α-quartz SiO2(0001) with Si–O–Si bridges closing the surface and no hydroxyls, Cl atom (in Cl3Hf; bonded to Hf; Cl-Hf 2.37 Å) of the adsorbed product of the step HfCl4 → HfCl3* + Cl*, surface concentration Γ = 0.70 nm⁻²
functional: HSE06 ΔSCF on r²SCAN+rVV10 geometries
remark: not checked against measurements; the product may have lower forms
core-level Cl 2p3/2 binding-energy shift (relative to Cl bonded to Hf in gaseous HfCl4): -1.98 eV